Computed values

When the (110) surface of TiIrPdCu in No. 216 (6.4 Å thick film) is calculated with DFT-PBEsol, the workfunction is 4.72 eV. We ran DFT-PBEsol on the (10-10) surface of KNa2 in P63/mmc (19.0 Å film) and found that its workfunction is 2.46 eV. When the (110) surface of Y3Pd2Al in No. 123 (9.8 Å thick film) is calculated with DFT-PBEsol, the workfunction is 3.33 eV. When the (100) surface of Y5SiSe4 in I4/m (18.1 Å film) is calculated with DFT (r2SCAN), the workfunction is 2.55 eV. We ran DFT (r2SCAN) on the (010) surface of Ni2Zr3Ge4 in No. 12 (4.0 Å thick film) and found that its workfunction is 4.26 eV. We ran DFT (r2SCAN) on the (100) surface of SrPtAgGa2 in No. 129 (8.8 Å thick film) and found that its workfunction is 3.65 eV. We ran r2SCAN+rVV10 on the (100) surface of NiAgCu2 in No. 139 (9.3 Å thick film) and found that its workfunction is 4.68 eV. When the (100) surface of PdZn3 in No. 139 (7.4 Å thick film) is calculated with r2SCAN+SOC, the workfunction is 4.42 eV. We ran r2SCAN+rVV10 on the (010) surface of Zr2Ta2MoC5 in No. 44 (9.0 Å thick film) and found that its workfunction is 3.49 eV. We ran hybrid DFT (HSE06) on the (100) surface of MgLaPt in No. 129 (4.2 Å thick film) (remark: doubtful) and found that its workfunction is 2.35 eV. When the (111) surface of L12 CoPt3 (11.1 Å thick film) is calculated with vdW-DF-cx+SOC, the workfunction is 5.54 eV. When a (100) film of Zr2PdNi2 (about 10 Å thick (on the ordered crystal's own axes), with Au for the outermost Ni) is calculated with DFT (r2SCAN), the workfunction is 3.79 eV.